Simulation summary

Crystal & Symmetry & Case & Method & Remark & Result \\
\hline
β-Li3N & - & uniaxially strained by -1.5% along [1-100] & PET-MAD-S 1.6+D3(BJ) (machine-learned potential) & - & strain energy Es 0.938 meV/atom; uniaxial stress σ (positive in tension) -2.471 GPa \\
parascandolaite (KMgF3) & - & +2.4% (001) biaxial strain, out-of-plane dimension fixed & PET-OMAD-S (machine-learned potential) & - & strain energy Es 7.463 meV/atom; mean biaxial stress (tension positive) 3.676 GPa \\
ZB InP & - & +1.5% biaxial strain parallel to (001) & GFN1-xTB (tight binding) & - & strain energy Es 2.838 meV/atom; mean biaxial stress (tension positive) 1.127 GPa \\
B2NAs & P-4m2 & uniaxially strained by -3% along [110] & GFN1-xTB (tight binding) & - & strain energy Es 8.958 meV/atom; uniaxial stress σ (positive in tension) -9.867 GPa \\
fcc Pd & - & -3% (001) biaxial strain, out-of-plane dimension fixed & GFN1-xTB (tight binding) & - & strain energy Es 27.04 meV/atom; mean biaxial stress (tension positive) -10.59 GPa \\
face-centered tetragonal In & - & uniaxially strained by +3% along [100] & r²SCAN & doubtful & strain energy Es -0.187 meV/atom \\
zincblende BeSe & - & uniaxially strained by +1.5% along [111] & GGA-PBEsol & - & strain energy Es 1.768 meV/atom; uniaxial stress σ (positive in tension) 2.299 GPa \\
ceria (CeO2) & - & +0.75% biaxial strain parallel to (001) & MS2 & - & strain energy Es 1.547 meV/atom; mean biaxial stress (tension positive) 2.987 GPa \\
calcite CaCO3 & R-3c & +1.6% biaxial strain parallel to (0001) & GGA-PBEsol & - & strain energy Es 2.451 meV/atom; mean biaxial stress (tension positive) 2.166 GPa \\
Ti2AlN MAX phase & - & -1% biaxial strain parallel to (0001) & PET-MAD-S 1.6 (machine-learned potential) & - & strain energy Es 2.192 meV/atom; mean biaxial stress (tension positive) -2.647 GPa \\
zincblende AlAs & F-43m & uniaxially strained by +3% along [001] & GFN1-xTB (tight binding) & - & strain energy Es 3.046 meV/atom; uniaxial stress σ (positive in tension) 1.583 GPa \\
CdCl2-type CdBr2 & R-3m & uniaxially strained by +4.5% along [11-20] & LDA & - & strain energy Es 6.646 meV/atom; uniaxial stress σ (positive in tension) 1.742 GPa \\
2H-SiC & P63mc & +1.6% biaxial strain in the (0001) plane & PET-OMat-S (machine-learned potential) & - & strain energy Es 9.430 meV/atom; mean biaxial stress (tension positive) 8.706 GPa \\
calcium cadmium phosphide (CaCd2P2) & P-3m1 & -1.2% biaxial strain parallel to (0001) & LDA & - & strain energy Es 3.293 meV/atom; mean biaxial stress (tension positive) -2.021 GPa \\
LiBSiO4 & I-4 & -0.8% biaxial strain parallel to (001) & PET-OMAD-S (machine-learned potential) & - & strain energy Es 0.529 meV/atom; mean biaxial stress (tension positive) -1.132 GPa \\
NiSi3P4 & I-42m & -4.5% (001) biaxial strain, out-of-plane dimension fixed & GGA-PBEsol & - & strain energy Es 62.24 meV/atom; mean biaxial stress (tension positive) -14.12 GPa \\